Calculated properties

## the reaction Mo(CH2CHCHCH2)3(g) + 3/2 NH3(g) → Mo(s) + 21/4 C2H4(g) + 3/2 HCN(g)
optB88-vdW//rev-vdW-DF2 results
remark: this method missed its lab check, putting depositions too far uphill
reaction energy without zero-point or thermal corrections: 3.02 eV
reaction Gibbs energy at 200 °C with all gaseous species at partial pressures of 1 bar: -0.95 eV
reaction Gibbs energy at 300 °C with all gaseous species at partial pressures of 1 bar: -1.69 eV
reaction Gibbs energy at 400 °C with all gaseous species at partial pressures of 1 bar: -2.43 eV